First-principles data

a thorium monosilicide(001) slab in Pnma was studied in r²SCAN, where its work function φ equals 3.11 eV. Ho3O6Sc in R-3 was studied in r²SCAN (remark: 4f moments left out), where its net magnetization equals 0.00 Bohr magnetons per atom. Within r²SCAN, Nd2OsSi2 in C2/m (remark: 4f levels left out) is found to have a calculated electronic band gap of 0.00 eV. Within r2SCAN+rVV10, Bi5KNb4O18 in Cm is found to have a net magnetization of 0.00 Bohr magnetons per atom. PdSnF6 in R-3 was studied in r2SCAN+rVV10, where its theoretical density equals 5.21 g/cm^3, its decomposition energy (negative if stable) equals -47 meV per atom and its atomization energy per atom equals 3.91 eV atom⁻¹. Within r²SCAN, GaO4Pt in I41md is found to have a mean atomic volume of 10.4 Å^3/atom. Within r2SCAN+U, CdO10V4 in P-1 (remark: the magnetic order is undecided) is found to have a net magnetization of 0.13 Bohr magnetons per atom. a TlY3(111) slab in Pm-3m was studied in r²SCAN (remark: on (111), next to Y), where its dissociation barrier of adsorbed NH3 (r2SCAN) equals 0.64 eV, its r2SCAN TS energy for NH3 dissociation relative to the gas-phase molecule and clean surface equals -0.31 eV and its NH3 dissociated-state energy with the fragments next to each other (r2SCAN meta-GGA) equals -3.12 eV. Bi2TeY3 in Immm was studied in r2SCAN+rVV10, where its mean atomic volume equals 30.4 Å^3/atom. CuAl31O48 in R3 was studied in HSE06, where its calculated electronic band gap equals 3.10 eV. Within r2SCAN+U+rVV10, O7Sc2V2 in C2/m is found to have a modulus of elasticity in shear of 54 GPa and an elastic modulus (E) of 144 GPa. The (20-1) surface of Zr2CoSi2 in C2/m was studied in RPBE, where its DFT-RPBE adsorption energy E_ads of H equals -0.495 eV. Mg2O5W in Cmcm was studied in HSE06 with spin-orbit coupling where it matters, at 300 K, where its electron density-of-states effective mass (HSE06) equals 1.54 m_e. Within r2SCAN+rVV10, a BaHf4Se8(0001) slab in R-3m is found to have a work function φ of 1.98 eV. Ca3Ga3Rh in C2/m was studied in r²SCAN, where its net magnetization equals 0.00 Bohr magnetons per atom. A neutral vacant Ga site in Au8Ga in Immm was studied in r²SCAN, where its change in net spin moment caused by a single vacancy equals 0.00 μB.